DFT results

[vdW-DF-cx] palladium sulfide Pd3S in Cmcm, orthorhombic (remark: doubtful: it includes the strain energy of another functional's geometry): energy of formation = -0.26 eV per atom
[PBEsol] AlZr in P-3m1 (remark: doubtful): resistivity from phonons at 300 K (in the basal plane) = 42.29 μΩ cm, electron-phonon coupling constant λ = 0.934 [measured: AlZr (Cmcm): resistivity = 105 μΩ cm (293 K)]
[PBEsol] intermetallic CdIrNiPb in F-43m, cubic: density of states within about 0.2 eV of the Fermi level = 0.783 states/eV per atom, mean Fermi velocity = 4.256 10⁵ m/s
[r2SCAN] ordered Ta0.8Nb0.2N in P-6m2, hexagonal: volume = 10.8 Å³ per atom
[r2SCAN] LiAlSe2O8 in C2/m, monoclinic: lattice constant a = 8.010 Å, lattice constant b = 5.315 Å, lattice constant c = 6.525 Å, density = 3.827 g/cm³, mean distance to the nearest neighbour = 1.683 Å, β of the conventional cell = 92.52 °
[r2SCAN+rVV10] intermetallic TiPtAuZn in I-4m2, tetragonal (remark: doubtful: it includes the strain energy of another functional's geometry): energy of formation = -0.59 eV per atom
[PET-OMat-S (machine-learned potential)] L12 TiCo3 in Pm-3m, cubic, (110) biaxial strain, ε = -1.2%: energy relative to the unstrained cell = 3.685 meV/atom, mean in-plane stress, positive in tension = -4.484 GPa
[PBEsol] CaLa3Al8 in P3m1: energy of formation = -0.44 eV per atom
[HSE06] Sn3Si5GeC3 in Cm, monoclinic: volume = 18.1 Å³ per atom
[PBEsol] intermetallic Mg5ScPd3Zn3 in Imm2, orthorhombic: lowest optical phonon at the zone centre (negative if imaginary) = 10.77 cm⁻¹
[MS-B86bl] magnesium hafnium carbide MgHf2C in R3m, rhombohedral: energy of formation = -0.50 eV per atom
[r2SCANh] BiMoN3 in Pmc21: volume = 14.2 Å³ per atom
[HSE06] ordered ZrW0.5Mo1.5N3 in P312, trigonal: density of states within about 0.4 eV of the Fermi level = 0.242 states/eV per atom
[PBEsol] ordered Cs0.5KRb0.5AuP in Pm, monoclinic: transverse speed of sound in a polycrystal = 1.233 km/s, elastic Debye temperature = 132.9 K
[r2SCAN] SnGeSi in P3m1, trigonal, (0001) biaxial strain, ε = +1%: strain normal to the (0001) plane = -0.409 %
[WC] Zr3Ni2Ga in P4/mmm: calculated band gap = 0.00 eV